We ran the Boltzmann equation for a metal (r2SCAN, scaled by Ziman's formula, with PBEsol's spin-orbit correction) on HfTiCuGa2Al3 in Pmm2 (spin-orbit: if heavy) and found that its Ziman resistivity ρe-ph at T = 77 K (r²SCAN plus SOC correction, if any) is 1.19 micro-ohm cm.
We ran an independent-particle absorption spectrum (r2SCAN, shifted to HSE06's gap) on Y4Si3H4Br4F10 in C2/m and found that its theoretical absorption onset offset E_onset − Eg is 0.14 eV, its birefringence at a wavelength of 589 nm is 0.375 and its n(589 nm) is 1.88.
When ordered Hf0.5Zr0.5O2 in P-4m2 is calculated with DFT (r2SCAN), the ion-clamped dielectric constant (r²SCAN) is 4.90.
We ran DFT (r2SCAN) on Mg10N in P-3m1 and found that its modulus of rigidity (G) is 26 GPa and its Young's modulus is 65 GPa.
When BaLaGaO4 in P212121 (temperature: 300) is calculated with Boltzmann equation in the hybrid HSE06, the average κL at 300 K (HSE06, BTE) is 1.78 W m-1 K-1, the phonon thermal conductivity κph in the direction where it is lowest, from the Boltzmann equation with HSE06 at 300 K is 1.70 W m-1 K-1, the HSE06 Boltzmann-transport lattice thermal conductivity anisotropy (highest/lowest direction) at 300 K is 1.08, the mean relative phonon linewidth at 300 K (HSE06) is 3.7 % and the relative coherence contribution to the lattice thermal conductivity at 300 K (BTE, HSE06) is 26.16 %.
When SOF2 in Pmn21 is calculated with r2SCAN+rVV10, the theoretical density is 2.21 g/cm3, the ΔE vs. competing phases is 19 meV atom⁻¹ and the E_coh per atom is 3.56 eV per atom.
When Ga8Sn3Te17 in Pm is calculated with an independent-particle absorption spectrum (r2SCAN+rVV10, shifted to HSE06's gap) (remark: by direct transitions alone, 0.38 eV above the indirect gap), the photon energy at which the absorption coefficient reaches 1 μm⁻¹ is 1.03 eV.
We ran DFT (r2SCAN) on GeNb9O9Cl20F in Cm and found that its total magnetic moment per atom is 0.00 μB per atom.